Simulation summary

Sc2SnPo4 in C2/m, 119Sn Mössbauer spectrum / r2SCAN+rVV10 / tin isomer shift referenced to SnO₂ or CaSnO₃: 3.65 mm/s / Mössbauer quadrupole splitting of tin: -0.10 mm/s / electric field gradient Vzz at Sn: 1.17 ×10²¹ V/m² / tin electric field gradient (EFG) asymmetry parameter: 0.32
SnRh₆W in P4/mmm, Sn-119 Mossbauer data / DFT-r2SCAN / tin isomer shift referenced to SnO₂ or CaSnO₃: 1.47 mm/s / Mössbauer quadrupole splitting of tin: -0.33 mm/s / electric field gradient Vzz at Sn: 3.99 ×10²¹ V/m² / tin electric field gradient (EFG) asymmetry parameter: 0.00
Sn₃RhLa₃Ge₂ in P6̄2m, Sn-119 Mossbauer data / DFT-r2SCAN / tin isomer shift referenced to SnO₂ or CaSnO₃: 2.08 mm/s / Mössbauer quadrupole splitting of tin: 1.25 mm/s / electric field gradient Vzz at Sn: -14.7 ×10²¹ V/m² / tin electric field gradient (EFG) asymmetry parameter: 0.37
CsRb2Sn2F7 in C2/m, 119Sn Mössbauer spectrum / DFT-r2SCAN / tin isomer shift referenced to SnO₂ or CaSnO₃: 3.19 mm/s / Mössbauer quadrupole splitting of tin: 2.01 mm/s / electric field gradient Vzz at Sn: -24.2 ×10²¹ V/m² / tin electric field gradient (EFG) asymmetry parameter: 0.07